Computed values

RbCaCO3F [P-6m2]
functional: r2SCAN
formation enthalpy: -2.6 eV per atom

HfTiS4 [Imma]
functional: PBEsol
formation enthalpy: -1.5 eV per atom